Formula & Symmetry & Functional & Remark & γ$_{surf}$ [J m⁻²] \\
\hline
monoclinic ScBiSr$_2$O$_6$ (010) & P2$_1$/c & r²SCAN & - & 1.29 \\
hexagonal AlPt$_6$Si$_2$ (11$\bar{2}$1) & P$\bar{6}$2m & r²SCAN & perhaps lowered by a distortion & 1.43 \\
hexagonal Re$_2$Zr$_3$Si$_3$C (10$\bar{1}$0) & P6$_3$/mcm & r²SCAN & - & 1.69 \\
orthorhombic TiAgO$_2$F (100) & Ima2 & r²SCAN & - & 0.82 \\